Calculations on gaseous IrCp(CO)(thf) (name: carbonyl(cyclopentadienyl)(tetrahydrofuran)iridium) with ωB97X-D3(BJ) yield a shortest center-to-ligand Ir-C distance of 1.822 Å, a longest Ir–C distance from the central atom to a ligand of 2.308 Å, a central atom–ligand distance d(Ir–O) of 2.147 Å, an angle between the Ir–C bond and the Ir–Cp centroid vector of 139 degrees, a carbon–iridium–oxygen angle of 91 degrees and a Cnt–Ir–O angle (Cnt = cyclopentadienyl centroid) of 130 degrees.